Calculated properties

Formula  Space group  Theory  Frequency of the lowest Γ-point optical mode (negative values denote imaginary frequencies) [cm-1]
Nb2Zr3Al  R32  PET-OMat-S (machine-learned potential)  15.44
alpha-LiAlO2  R-3m  rigid-ion Morse (force field)  297.9